Calculated properties

formula & space group & case & method & remark & result \\
\hline
trimolybdenum silicide & Pm-3n & ruthenium-on-molybdenum substitution & r²SCAN & - & net Bader charge of ruthenium -0.61 e; atomic magnetic moment of ruthenium 0 Bohr magnetons; relaxation volume -1.5 Å^3; closest Ru-Mo contact 2.45 angstrom; closest Ru-Si contact 2.72 angstrom \\
hydroxylated β-Ga$_{2}$O$_{3}$(010) surface (5.8 terminal OH nm⁻², 5.8 bridging OH nm⁻²) & - & reaction OH* + HCOOH → O2CH* + H2O (surface group's replacement), 1.37 nm² cell & r2SCAN+rVV10 & not checked against measurements & ΔE$_{ads}$ before reaction (negative if bound) -1.18 eV; reaction energy from separated reactants to separated products -0.46 eV; overall reaction energy at the best site found, separated reactants to separated products -0.57 eV; reaction energy excluding product desorption (separated reactants to adsorbed products) -1.23 eV; E$_{des}$ of the gaseous product 0.77 eV \\
wurtzite gallium nitride & P6$_{3}$mc & rhodium-on-gallium substitution, charge -1, spin 3/2, about C3v symmetry, nucleus: Ga with 4 N at 1.90 to 1.97 Å, 3.19 Å from the atom with the most spin, mean of 3 alike & HSE & - & ⁶⁹Ga quadrupole coupling constant -13.6 MHz; quadrupole asymmetry parameter 0.26; Voronoi spin population of the atom 0.006 electrons; spin-up minus spin-down s occupation in the atom's PAW sphere 0.001 electrons; PAW-sphere p spin population of the atom 0.002 electrons; d contribution to the site's PAW-sphere spin magnetisation 0.003 electrons \\
sinoite (disilicon dinitride oxide) & - & antimony-on-silicon substitution, net spin 1 μB at charge -2 and 0 μB at charge -3, in a metastable form at charge -3 & DD-r2SCAN + one-dimensional multiphonon theory with HSE06 coupling & one charge is never the lowest (negative U); the same atoms are lower as another defect; the repulsion is overstated; depends on where the coupling is taken; such values missed their lab check badly, and real capture can be far faster & electron trapping cross-section at room temperature, direct multiphonon mechanism, trap charge -2 before capture 7.5e-21 cm² \\
O vacancy near the interface of HfO2/SiO2 on Si(001) (model 2) & - & 1.0 Å into the amorphous SiO2 from interface 3, the second interface of SiO2 with HfO2, at a site bonded to 2 Si & HSE & one site in one model & total spin magnetization in charge state +2 0.00 Bohr magnetons; minimum silicon–silicon separation across the vacancy in the +2 charge state 5.80 angstrom \\
HfZrO4 & Pc & F on O's site, on the O site with 1 Hf + 2 Zr neighbours at a mean 2.11 Å, net spin 1 μB at charge 0 and 0 μB at charge -1 & HSE06 + one-dimensional multiphonon theory & a lower electronic state was found; such values missed their lab check badly, and real capture can be far faster & electron trapping cross-section at room temperature, direct multiphonon mechanism, trap charge 0 before capture 1.5e-16 cm²; electron trapping cross-section at 150 K, direct multiphonon mechanism, trap charge 0 before capture 4.9e-18 cm²; electron trapping cross-section at 450 K, direct multiphonon mechanism, trap charge 0 before capture 5.5e-16 cm²; electron capture coefficient C$_{n}$ at room temperature by direct multiphonon capture, initial charge state 0 1.3e-09 cm³/s; thermal activation energy of σ$_{n}$ near 300 K, electron capture at q = 0 0.10 eV \\
amorphous oxide of In and Zn in the atomic ratio 1:3 & - & O atom (bonded to 1 In and 3 Zn; 3.15 Å from the defect) at interstitial H (charge +1; as a hydroxyl; nearest metals Zn at 2.3 Å, Zn at 2.4 Å, In at 2.7 Å, Zn at 2.9 Å and Zn at 3.2 Å) & HSE06 on r2SCAN geometries & such values missed their lab check; a learned potential made the glass; includes a lasting rearrangement of the glass & ¹⁷O quadrupolar coupling constant C_Q 2.16 MHz \\
SiH$_{3}$Cl* → SiH$_{2}$Cl* + H* over Si-terminated CoSi$_{2}$(111) in the presence of 3.4 acetylacetonate (acac) per nm² & - & 1.49 nm² cell, acac: acetylacetonate & harmonic transition-state theory on optB88-vdW//rev-vdW-DF2 & the same calculation in rev-vdW-DF2 missed its lab check on clean surfaces' barriers; the layer has a lower arrangement that the search missed; a lower path, on which other bonds change too, may exist; a lower path may have been missed; DFT didn't follow the whole path & log10 of the rate constant of the forward reaction in s⁻¹ at 200 °C -2.8; log10 of the rate constant of the forward reaction in s⁻¹ at 300 °C -0.4; log10 of the rate constant of the forward reaction in s⁻¹ at 400 °C 1.2; log10 of the reactive uptake coefficient at 300 °C, excluding site blocking by the layer -12.9 \\